1. Hf2N3Y2 (C2/m, monoclinic), (100) face, top layer a half-occupied layer of N, then Y: r²SCAN work function Φ 4.5 eV